| Compound | Space group | System | Theory | Remark | Result |
|---|---|---|---|---|---|
| Hf(OiPr)4 adsorbed on Si0.5Ge0.5(100)-(2×1), with one H on each dimer atom | - | coverage 0.41 per nm², reacted: its Hf on 1 Ge, 1 of its O on 1 Si, inserted into a surface bond, and in the surface 1 Ge-Si bond opened | RPBE-D3//r²SCAN+rVV10 | not checked against measurements; one random arrangement of the alloy; counts from the monomer, though the vapour can be largely dimers; other products may be lower | E_ads for reactive adsorption from the gas phase (negative if exothermic) -0.62 eV |
| cubic diamond (C) | - | vanadium on a lattice site, charge -1, spin 1, about Td symmetry, nucleus: V with 12 C at 1.82 to 2.57 Å, part of the defect and with the most spin | r²SCAN on HSE06 geometries | transition-metal guests' couplings missed their lab check; the orbital term is left out, and may be large | ⁵¹V anisotropic hyperfine coupling constant b (A_∥ = A_iso + 2b) 0.00 MHz |
| single Re atom on Te-deficient freestanding monolayer 1H-MoTe2, one Te atom removed from the top surface | - | where it lands from above, in a periodic sheet of 62 atoms | r²SCAN+rVV10 | - | ε_HOMO relative to E_vac on the atom's side -4.92 eV; LUMO level, with the atom-side vacuum level as zero -4.35 eV |
| reaction Rh(CH2CHCHCH2)(Cp)* → Rh(CH2CHCCH2)(Cp)* + H* on Rh(111) precovered with 1.9 (Cp) per nm² | - | 1.57 nm² cell | optB88-vdW//rev-vdW-DF2 | the same calculation in rev-vdW-DF2 missed its lab check on clean surfaces' barriers; an adsorbate's ring lies on the surface, and has nearly left its metal; an adsorbed state may be short-lived; DFT didn't follow the whole path | transition-state energy relative to the adsorbed reactant 0.92 eV |
| w-AlN | - | H_{i}–Ti_{Al} pair, net spin 0 μB at charge +2 and 1 μB at charge +1, in a metastable form at charge +1 | DFT-HSE06 | one charge is never the lowest (negative U); the pair isn't bound at some charges; such barriers missed their lab check, and real ones can be far lower | ΔE_b for e⁻ capture (Marcus), initial charge state +2 0.81 eV; classical hole trapping barrier from configuration-coordinate potential energy curves, defect charge +1 before capture 1.54 eV; Marcus activation energy for hole capture by the defect in charge state +1 1.37 eV |
| monoclinic ZrO2 | P21/c | Sb on Zr's site, net spin 0 μB at charge +1 and 1 μB at charge 0 | DFT-HSE06 | one charge is never the lowest (negative U) | (+1/0) thermodynamic transition level above the valence band edge 3.54 eV; (+1/0) thermodynamic transition level below the conduction band edge 1.75 eV |
| hafnon (HfSiO4) | - | H_{i}–La_{Hf} pair, charge +2, spin 1, about C1 symmetry, nucleus: O with 1 Si at 1.64 Å and 1 Hf at 2.07 Å, 6.67 Å from the atom with the most spin | r²SCAN on HSE06 geometries | the defect's images may have set the spin's place | ¹⁷O C_Q -7.41 MHz; spin-up minus spin-down electron count in the atom's Voronoi cell 0.480 electrons |
| hexagonal GaN | P6_3mc, No. 186 | (10-10) cleavage with Al replacing Ga atoms at the fracture plane, wurtzite structure, 1.51 Al per nm² or 1 per 4 primitive cells of the plane, neutral cell, cut between atomic planes 1.84 Å apart, with Ga and N outermost on both sides | DFT-r2SCAN | - | unrelaxed cleavage energy at full separation 4.891 J m-2 |
| O dangling bond on a single Al with the O exchanged for F, near the interface of amorphous Al2O3 deposited on monolayer WSe2 | - | 1.2 Å into the amorphous Al2O3 from interface 2 | HSE06+D3(BJ) | one site in one model; shallow levels aren't counted; includes a wider rearrangement of the stack | q (stable for all E_F in the 1L-WSe2 gap) 0.00 e |
| elementary step Ru(acac)3* → Ru(CH3C(O)CHC(CH2)O)(acac)2* + H* on Ru(0001) with 5.7 CO nm⁻² preadsorbed | - | 1.59 nm² cell, acac: acetylacetonate | rev-vdW-DF2 | this method missed its lab check on clean surfaces' barriers; any barrier to entering the layer is left out | E_a,app (from the gas-phase reactant) -2.80 eV |
| O3 adsorbed on bare Nb(110) | - | coverage 0.81 per nm², reacted: split into 3 × O (on Nb), 2 O-O bonds opened | r²SCAN+rVV10 | this method missed its lab check | E_ads for reactive adsorption from the gas phase (negative if exothermic) -17.34 eV |
| amorphous Ga-Zn-O with Ga:Zn = 1:5 | - | Zn atom (bonded to 4 O; 3.91 Å from the defect) at an O vacancy (charge 0; the missing O was bonded to 2 Ga and 1 Zn; nearest metals Ga at 1.3 Å, Ga at 1.5 Å, Zn at 2.6 Å, Zn at 3.1 Å and Zn at 3.1 Å) | DFT-r2SCAN | not checked against measurements; a learned potential made the glass; with the core hole its sign may differ | initial-state zinc 1s core-electron binding energy minus its mean value in the film without defects -0.45 eV; initial-state chemical shift of the Zn 1s XPS binding energy from the same atom's defect-free value -0.37 eV |